La₄InGe [P2₁/m] by vdW-DF2 -> density of states within about 0.4 eV of the Fermi energy 1.232 states/eV per atom
aluminum antimonide, Re substituting for Al, substituted fraction x = 1/16 by MACE-MPA-0 (machine-learned potential) -> ΔE_sub 3.18 eV
Pb4SSe3 [P4/mmm], neutral Se interstitial, 32-atom cell, from the pure elements by LDA (remark: doubtful: it includes the strain energy of another functional's geometry) -> E_f 0.59 eV
cubic perovskite cesium cadmium fluoride, Mg substituting for Cd, substituted fraction x = 1/7 by r2SCAN -> ΔE_sub -3.90 eV
Pt₅B₂ [P1̄], neutral B interstitial, supercell of 28 atoms by PBEsol -> density of states within about 0.4 eV of the Fermi energy 0.343 states/eV per atom
CeNiGa [P-62m] by r²SCAN+SOC -> density of states within about 0.4 eV of the Fermi energy 1.692 states/eV per atom
Mg2Ag3PdAl4 [P1] by MACE-MPA-0 (machine-learned potential) (remark: doubtful) -> formation energy per atom -0.24 eV per atom
Ru₃Ir₃Co [R3m], (112̄0) surface, slab thickness = 6.7 Å by r2SCAN (remark: doubtful) -> workfunction 4.50 eV
Pb₂Se₃ [C2/m] by rev-vdW-DF2 -> mean atomic volume 30.0 Å³ per atom
Pd2NiAu [R-3m], (10-10) surface, 4.0 Å film by PBEsol -> workfunction 5.15 eV
TaRh₂ [Pnma], (001) surface, slab thickness = 4.1 Å by r²SCAN+SOC (remark: doubtful: it includes the strain energy of another functional's geometry) -> surface formation energy 2.44 J m⁻²
LaPt3Sb [I4mm], neutral Sb interstitial, 25-atom cell by PBEsol -> density of states within about 0.4 eV of the Fermi energy 0.480 states/eV per atom
CrSi2-type niobium digermanide, (0001) surface, slab thickness = 13.5 Å by HSE12 -> density of states within about 0.2 eV of the Fermi energy 0.519 states/eV per atom
ScZrN [P3m1], O substituting for N, substituted fraction x = 1/9 by r2SCAN -> ΔE_sub -1.89 eV
LaScC [Pmmn], (010) surface, 13.7 Å film by r2SCAN -> surface formation energy 0.91 J m⁻²
InGa₆P₇ [R3m], Al substituting for Ga (site 1 of 6), substituted fraction x = 1/18 by MACE-MPA-0 (machine-learned potential) -> ΔE_sub -0.40 eV